{"formula": "gas-phase ion-pair formation e⁻ + Nb(vinyl)F4 → NbF4⁻ + C2H3⁺ + e⁻", "xc": "PBE0-D3(BJ)//ωB97X-D3(BJ)", "remark": "not checked against measurements", "E_th (thermochemical, 0 K) [eV]": 9.98}
{"formula": "clean Mo(110) surface", "case": "N atom (bonded to 2 C and Ta; one of 2 alike) of intact adsorbed Ta(NMe2)5, adsorption density 0.89 nm⁻²", "xc": "PBEsol ΔSCF on r2SCAN+rVV10 geometries", "remark": "not checked against measurements; partly dissociated, with a bond stretched by over 18%; at best metastable, as a reacted form is lower; the hole is probably overscreened in this small cell; a charge-transfer final state, so the main line may lie higher", "core-level N 1s binding-energy shift (relative to N bonded to 2 C and Ta in gaseous Ta(NMe2)5, 1.45, 1.45 and 1.98 Å from its heavy neighbours, after adding the adsorbate-free surface's work function) [eV]": -0.55}
{"formula": "reaction Al(CH3CH(CH3)O)(N(CH3)2)2* → Al(N(CH3)2)2* + CH3CH(CH3)O* on Al-terminated Al3Ti(110)", "xc": "RPBE//rev-vdW-DF2", "barrier height from the adsorbed reactant to the transition state [eV]": 0.59, "transition-state energy relative to the gas-phase reactant [eV]": -0.50}
{"formula": "α-Al2O3", "sg": "R-3c", "case": "Ni on Al's site, in its lowest form at each charge", "xc": "HSE", "remark": "not checked against measurements", "relaxation volume of the defect with charge +1, electron chemical potential at the VBM [Å³]": -0.3, "trace of the relaxation volume tensor for q = +1, E_F at the CBM [Å³]": 7.9, "biaxial strain coefficient of the formation energy ((001) plane, tensile strain positive) in charge state +1, Fermi energy at the valence-band maximum [meV/%]": 88, "strain coefficient of the formation energy for uniaxial stress along [100], tension positive, charge state q = +1, E_F = VBM [meV/%]": 31}
{"formula": "freestanding (001)-oriented tetragonal Hf0.5Zr0.5O2 (P42/nmc) thin film with a thickness of 7 cation layers", "case": "hkl relative to a 3.6 Å × 3.6 Å × 5.2 Å cell, alternating Hf and Zr cation planes, unpassivated", "xc": "r2SCAN+rVV10", "remark": "not checked against measurements", "mean bond length of surface oxygen with 2 cation neighbours [angstrom]": 2.02, "average Bader charge on surface O atoms bonded to 2 cations [e]": -1.27, "mean bond length of surface oxygen with 4 cation neighbours [angstrom]": 2.25, "average Bader charge on surface O atoms bonded to 4 cations [e]": -1.33}
{"formula": "isolated neutral F–Co atom pair", "case": "collision: head-on, energy: CM frame, electronic state: lowest found", "xc": "scalar-relativistic PBE0", "remark": "not checked against measurements", "distance of closest approach at 1 eV [angstrom]": 1.304, "distance of closest approach at 3 eV [angstrom]": 1.255, "distance of closest approach at 10 eV [angstrom]": 1.144, "distance of closest approach at 30 eV [angstrom]": 0.986, "distance of closest approach at 100 eV [angstrom]": 0.763, "distance of closest approach at 300 eV [angstrom]": 0.567}
{"formula": "amorphous SiO2 with 4.1 OH/nm²", "case": "inhibitor layer of CF3C2H4SH (bound by CF3C2H4SH + OH* → C3H4SF3* + H2O), in-plane cell area 1.45 nm²", "xc": "optB88-vdW//r2SCAN+rVV10", "remark": "r2SCAN+rVV10 missed its lab check on layers' densities and losses; one patch of a glass that a learned potential made; the full layer is unfavourable at 200 °C and 100 Pa; the slab has a lower form; this layer may not form", "saturation packing density, limited by available sites or by a loss of over 0.6 eV in energy gain relative to the first molecule [molecules per nm²]": 3.4}
{"formula": "4H-SiC(0001), with one H on each top Si atom", "case": "O atom (in HO2; bonded to O, and to Si of the surface; accepting an H bond from O) of reacted O3 (split into OH (with H from the slab, on Si) and HO2 (with H from the slab, on Si)), coverage 1.02 per nm²", "xc": "r2SCAN ΔSCF on r2SCAN+rVV10 geometries", "remark": "not checked against measurements; other products may be lower", "initial-state part of the O 1s shift (relative to O bonded to 2 O in gaseous O3) [eV]": -6.12}
{"formula": "wurtzite-type AlN with scandium substituted on 29.2% of the cation sites", "case": "zero stress, one Al34Sc14N48 SQS supercell, coherent switching path through the planar layered-hexagonal structure", "xc": "DFT-LDA", "remark": "the same calculation in r2SCAN+rVV10 missed its lab check; real films switch at far lower fields", "E_c,int from the path's maximum slope, forward direction [MV/cm]": 11.1, "ideal coercive field from the steepest point of the switching energy profile, backward [MV/cm]": 10.9}
{"formula": "Li3Pd", "sg": "Fm-3m", "case": "at the r2SCAN equilibrium geometry", "xc": "r2SCAN + Boltzmann transport with a constant mean free path", "remark": "not checked against measurements", "three-axis average of the transverse orbital MR at a field-mean free path product of 100 T nm [%]": 1.3, "three-axis average of the transverse orbital MR at a field-mean free path product of 1000 T nm [%]": 23, "three-axis-averaged longitudinal orbital magnetoresistance at Bλ = 100 T·nm [%]": 0.35, "three-axis-averaged longitudinal orbital magnetoresistance at Bλ = 1000 T·nm [%]": 5.2}
{"formula": "SiBr3CH3(ads) → SiBr2CH3(ads) + Br(ads) on Si-terminated NbSi2(10-12)", "xc": "optB88-vdW//rev-vdW-DF2", "remark": "not checked against measurements", "reaction energy E_rxn, non-interacting separate adsorbates [eV]": -1.15}
{"formula": "CHCHCHCC adsorbate on Cu(111)", "xc": "optB88-vdW//rev-vdW-DF2", "remark": "the same calculation in rev-vdW-DF2 missed its lab check", "formation energy referenced to gas-phase CH4 and H2 [eV]": 7.84}